Computed values

Formula & Case & Theory & Remark & Result \\
\hline
O interstitial close to the Si(110)/SiO$_2$ interface & depth 1.2 Å in Si (interface 2), bonded to 2 Si in charge state 0 and to 2 Si in charge state -2 & HSE06 & one site in one model; its rebonding leaves an atom further out short of a bond & spin-only total magnetic moment of the supercell, charge state -2 0.00 Bohr magnetons; shortest bond distance from the O atom, to a neighbouring Si, charge state -2 1.692 angstrom; q$_{IAO}$(O), charge state -2 -0.95 e \\
F on N's site with added H near the interface of Al2O3 on GaN(0001) & 0.4 Å into the GaN from interface 1, the Ga face, (0001), of GaN against Al2O3 & HSE06 & one site in one model & spin-only total magnetic moment of the supercell, charge state +3 0.00 Bohr magnetons \\
one H atom on free-standing graphene with a Stone-Thrower-Wales defect & in the landing configuration & HSE06-D3(BJ) on r²SCAN+rVV10 geometries & the spin state depends on the k-mesh & M$_{tot}$ (spin) 1 Bohr magnetons \\
regular O atom (as a self-trapping site) near the interface of amorphous HfO2 on amorphous InGaZn4O7 & interface 2, depth 2.3 Å into a-InGaZn$_4$O$_7$, CN(Ga) = 1, CN(In) = 1, CN(Zn) = 1 & HSE06 & one site in one model & spin-only total magnetic moment of the supercell, charge state 0 0.00 Bohr magnetons \\
interstitial H near the interface of Al2O3 on In0.5Ga0.5As(110) & 0.2 Å into the amorphous Al2O3 from interface 2, the lower (110) face of In0.5Ga0.5As against Al2O3, bonded to 1 As at charge +1, bonded to 1 Al + 1 Ga at charge -1 & HSE06 & one site in one model & spin-only total magnetic moment of the supercell, charge state -1 0.00 Bohr magnetons; shortest bond distance from the H atom, to a neighbouring Al, charge state -1 1.673 angstrom; q$_{IAO}$(H), charge state -1 -0.20 e \\
Zn-site Al near the a-Al$_2$O$_3$/a-InGaZn$_4$O$_7$ interface & at a depth of 3.8 Å in amorphous InGaZn$_4$O$_7$ from interface 2, 5-fold coordinated by O & HSE06 & one site in one model & spin-only total magnetic moment of the supercell, charge state +1 0.00 Bohr magnetons; shortest bond distance from the Al atom, to a neighbouring O, charge state +1 1.825 angstrom; q$_{IAO}$(Al), charge state +1 1.19 e \\
one P atom on free-standing pristine monolayer 1H-MoS2 & at the transition state for passing through & RPBE-D3(0) on r²SCAN+rVV10 geometries & - & M$_{tot}$ (spin) 1 Bohr magnetons \\
near-interface H-decorated B_C defect in the polar-face SiO$_2$/4H-SiC stack & distance from interface 1 1.3 Å, within 4H-SiC, (0001) Si-face in contact with SiO$_2$ & HSE06 & one site in one model; its depth differs with its charge & spin-only total magnetic moment of the supercell, charge state +2 0.00 Bohr magnetons \\